Sc2GaN3 (Pmmm) / PET-OMat-S (machine-learned potential) / formation energy from the elements -1.3 eV atom⁻¹
WV2C3 (Cm) / r2SCAN+SOC / formation energy from the elements -0.2 eV atom⁻¹
TaNb4 (I4/m) / PET-MAD-S 1.6 (machine-learned potential) / formation energy from the elements 0.0 eV atom⁻¹
YSc3O6 (R-3) / r²SCAN / formation energy from the elements -3.8 eV atom⁻¹